Simulation summary

C4VW3 (space group Pmm2) was studied in hybrid DFT (HSE06), where its DOS within ~0.2 eV of E_F equals 0.326 states/eV per atom.
Within DFT (r2SCAN), Mo2NiRu3 (space group P-6m2) (shear strain of +2.25% between the [11-20] and [1-100] directions) is found to have a DOS within ~0.2 eV of E_F of 0.976 states/eV per atom, a spin polarisation near the Fermi level of -15.08 % and a maximum spin magnetic moment on a single atom of 0.629 μB.
Within r2SCAN+rVV10, AgCdHfPd (space group F-43m) is found to have a DOS within ~0.2 eV of E_F of 0.602 states/eV per atom and a mean Fermi speed of 4.928 10⁵ m/s.
GeTe (space group Cmcm) was studied in r2SCAN+D3(BJ), where its DOS within ~0.2 eV of E_F equals 0.181 states/eV per atom and its mean Fermi speed equals 5.778 10⁵ m/s.
Within DFT-PBEsol, CMg2Sc6 (space group Fm-3m) (remark: doubtful: the average over energy may be far from the value at the Fermi level itself, and can even change the other way) is found to have a DOS within ~0.2 eV of E_F of 1.324 states/eV per atom.
TaVW2 (space group Imm2) was studied in hybrid DFT (HSE06), where its DOS within ~0.2 eV of E_F equals 0.701 states/eV per atom and its mean Fermi speed equals 5.268 10⁵ m/s.
AlCoIrTi (space group F-43m) (under 8 GPa) was studied in hybrid DFT (HSE06), where its DOS within ~0.2 eV of E_F equals 0.199 states/eV per atom, its spin polarisation near the Fermi level equals 100 % and its maximum spin magnetic moment on a single atom equals 1.554 μB.
Au2In2MgSr (space group P-3m1) was studied in optPBE-vdW, where its DOS within ~0.2 eV of E_F equals 0.419 states/eV per atom.